DFT results

| formula | symmetry | system | functional | remark | result |
|---|---|---|---|---|---|
| HfCl3 → HfCl2 + Cl (gas phase) | - | - | r2SCAN-D4//ωB97X-D3(BJ) | not checked against measurements | energy required to break the bond at T = 0 K 5.42 eV |
| [1-10] symmetric tilt boundary Σ11(332) in BCC iron | - | - | DFT (r2SCAN) | not checked against measurements | bulk W_sep on the GB planes 5.26 J m-2 |
| an isolated pair of neutral F and Ne atoms | - | lowest electronic state found, classical scattering by the repulsive part of the potential, by centre-of-mass energy | scalar-relativistic Hartree-Fock | not checked against measurements | elastic momentum-transfer cross section Qm at 100 eV 1.62 Å²; elastic momentum-transfer cross section Qm at 300 eV 0.864 Å²; elastic momentum-transfer cross section Qm at 1000 eV 0.383 Å²; elastic momentum-transfer cross section Qm at 3000 eV 0.143 Å² |
| Sc-substituted AlN in the rocksalt structure (Sc cation-site fraction 37.5%) | - | zero pressure, one Al30Sc18N48 SQS | r2SCAN+rVV10 | - | effective number of nearest neighbors of Al 5.9; mean Al bond length 2.076 angstrom; effective number of nearest neighbors of Sc 5.9; mean Sc bond length 2.165 angstrom; effective number of nearest neighbors of N 5.8; mean N bond length 2.105 angstrom |
| slab model of the orthorhombic Pca21 ZrO2 (110) surface (free-standing, 7 cation layers) | - | uncapped clean surfaces, c-axis polar | r2SCAN+rVV10 | not checked against measurements | average Bader charge per cation in cation layer 1 from the higher-E_vac surface 2.59 e; average Bader charge per cation in cation layer 2 from the higher-E_vac surface 2.66 e; average Bader charge per cation in cation layer 3 from the higher-E_vac surface 2.68 e; average Bader charge per cation in cation layer 4 from the higher-E_vac surface 2.68 e; average Bader charge per cation in cation layer 5 from the higher-E_vac surface 2.68 e; average Bader charge per cation in cation layer 6 from the higher-E_vac surface 2.67 e |
| tetragonal (P42/nmc) Hf0.5Zr0.5O2 with Si on 6.25% of the cation sites | - | clamped to the polar phase's (111) plane at +3% biaxial strain, in its own lowest orientation, one quasi-random Hf15Zr15Si2O64 cell | DFT (r2SCAN) | not checked against measurements; the tetragonal cell is distorted, and is tetragonal only on average | calculated band gap Eg (counting any defect levels) 4.59 eV |
| AuGa2 | Fm-3m | - | LAK | not checked against measurements | ρ₀ × λ, isotropic constant electron mean free path 10.9 ×10⁻¹⁶ Ω m² |
| amorphous Si3N4 with 4.3×10¹⁴ cm⁻² NH2 and 4.3×10¹⁴ cm⁻² NH | - | MoO2Cl2 adsorbed on a full inhibitor layer of hexafluoroacetylacetone (enol) (bound by Hhfac + NH2* → C5HO2F6* + NH3; 1.7 per nm²), 1.16 nm² surface unit cell | r2SCAN+rVV10 | one patch of a glass that a learned potential made; the slab has a lower form | d(Mo_mol···F_inh), shortest 3.06 angstrom; vertical position of the precursor's Mo atom relative to the topmost non-hydrogen atom of the unperturbed layer, positive above 0.3 angstrom; Bader charge of the adsorbate 0.02 e |